Calculations on Co substituting for Cu in CdCu$_{2}$GeTe$_{3}$S in Cm with r2SCAN+rVV10 with HSE06 band edges (remark: further charges may be stable) yield a (+/0) level relative to the valence band maximum of 0.38 eV and a (+/0) level's depth below the conduction band minimum of 0.38 eV. Calculations on the Ti$_{3}$CN$_{2}$(0 1 0) surface in Immm (terminated by Ti$_{3}$CN$_{2}$ over Ti$_{3}$CN$_{2}$) with r²SCAN yield a workfunction of 3.11 eV. With r²SCAN, we obtain for the Ta$_{2}$As(0 1 0) surface in Pnnm (terminated by Ta over TaAs) a workfunction of 4.50 eV. Calculations on N substituting for As in Sr$_{3}$As$_{4}$ in Fdd2 (site 16b at 0.09 0.33 0.48) with r2SCAN+rVV10 with HSE06 band edges yield a (+/0) level relative to the valence band maximum of 0.23 eV and a (+/0) level's depth below the conduction band minimum of 0.91 eV. Calculations on the GaVMn$_{2}$(1 1 0) surface in Fm$\bar{3}$m (terminated by GaVMn2 over GaVMn2) with r²SCAN yield a workfunction of 4.47 eV. Calculations on a chemically disordered alloy of Pt$_{0.619}$Hf$_{0.381}$Se$_{2}$ in P$\bar{3}$m1 with HSE yield a computed E$_{g}$ of 1.21 eV. Calculations on the (10-11) surface of MnPtF6 in R-3 (ending in half a plane of Mn over F) with r2SCAN+U yield an out-of-plane displacement of outer manganese atoms (positive away from the slab centre) of -1.35 Å. Calculations on substitutional Sn neighboring substitutional P in diamond (carbon) with HSE (remark: P_C–Sn_C(-1) may not be converged) yield an association energy for n-type limit, E$_{F}$ = E$_{c}$ (energy cost of separating the pair) of -0.88 eV. Calculations on the Al$_{3}$Ru$_{4}$B$_{2}$(2 1 0) surface in P4/mmm (terminated by a half layer of Ru$_{2}$Al over B) with r²SCAN yield an out-of-plane displacement of outer ruthenium atoms (positive away from the slab centre) of -0.42 Å and an out-of-plane displacement of outer aluminum atoms (positive away from the slab centre) of 0.01 Å. Calculations on Se on O's site in La2O2Se in P-3m1 (in the growth that favours it most) with r2SCAN with HSE06 band edges yield a formation energy (charge +1, Fermi level at VBM) of 1.36 eV, a formation energy (charge 0, Fermi level at VBM) of 1.86 eV and a formation energy (charge -1, Fermi level at VBM) of 4.91 eV. With HSE, we obtain for a chemically disordered alloy of (Lu$_{0.9}$Sc$_{0.1}$)$_{2}$Si$_{2}$O$_{7}$ in C2/m a computed E$_{g}$ of 6.57 eV. Calculations on Li at an interstitial site neighboring Fe substituting for Ga in wurtzite gallium nitride with r²SCAN yield a (+/0) level relative to the valence band maximum of 1.75 eV.